Calculated properties

- near-interface V_Si in a SiO2/Si0.75Ge0.25(110) stack (Si0.75Ge0.25 strained to Si), 0.8 Å from interface 1 on the Si0.75Ge0.25 side, at a site with 1 O and 3 Si nearest neighbours: HSE06 (remark: one site in one model; one charge is only metastable; includes a wider rearrangement of the stack; a charge may be bound only by the small cell; this method missed its lab check) +1/0 CTL relative to the Si0.75Ge0.25 VBM -0.08 eV, CTL (+1/0) depth below the Si0.75Ge0.25 CBM 0.97 eV, thermodynamic transition level ε(+1/0) relative to the valence band maximum of amorphous SiO2 3.73 eV, depth of the (+1/0) defect level below the conduction band edge of amorphous SiO2 3.74 eV
- substitutional Au on the Si sublattice with added H, near the interface of HfO2/SiO2 on Si0.75Ge0.25(001) with the in-plane lattice constant of Si, 3.0 Å into Si0.75Ge0.25 from interface 1 (top (001) face of Si0.75Ge0.25, in contact with SiO2): TASK (remark: one site in one model; one charge is only metastable; not checked against measurements) +1/0 CTL relative to the Si0.75Ge0.25 VBM -0.35 eV, -1/-2 CTL relative to the Si0.75Ge0.25 VBM 1.01 eV
- Si vacancy with added H near the interface of pseudomorphic Si0.75Ge0.25 on Si(001), in the Si0.75Ge0.25, 3.4 Å away from interface 1: HISS (remark: one site in one model; the same calculation in HSE06 missed its lab check) +1/0 CTL relative to the Si0.75Ge0.25 VBM 0.01 eV, 0/-1 CTL relative to the Si0.75Ge0.25 VBM 0.73 eV